Simulation summary

Within r2SCAN meta-GGA, Bi2PdZrO6 [C2, no. 5] is found to have a Bader partial charge averaged over Bi sites of 1.91 e, a Bader partial charge averaged over Pd sites of 0.90 e, a Bader partial charge averaged over Zr sites of 2.65 e and a Bader partial charge averaged over O sites of -1.23 e.
Within r2SCAN+rVV10, Pb7SnTe8 [Fm-3m] is found to have a principal EFG component Vzz at the Sn site of 0.00 ×10²¹ V/m².
Within r2SCAN meta-GGA, Tl2TiTe3O12 [C2, no. 5] is found to have a hole effective mass at 19 degrees from the crystallographic a direction of 2.1 m_e, a hole effective mass along the b axis of 4.6 m_e and a hole effective mass mh* at 19° from the (001) normal of 4.6 m_e.
PdCu4Sb [F-43m, no. 216] was studied in r2SCAN meta-GGA, where its average QTAIM atomic volume of Pd equals 16.9 Å³, its average QTAIM atomic volume of Cu equals 11.6 Å³ and its average QTAIM atomic volume of Sb equals 19.4 Å³.